An Ag interstitial defect (Ag<sub>i</sub>) in α-Al<sub>2</sub>O<sub>3</sub> in R-3c (ground-state configuration in each charge state) was studied in hybrid DFT (HSE06) (remark: the same atoms are lower as another defect; the supercell may bias an open shell's anisotropy; not checked against measurements), where its rate of change of the formation energy with equibiaxial tensile strain in (001), charge +3, Fermi level at the top of the valence band equals -117 meV/% and its strain sensitivity of the charged-state formation energy at the VBM, q = +3, uniaxial tensile stress along [100], signed per unit tensile strain equals -41 meV/%.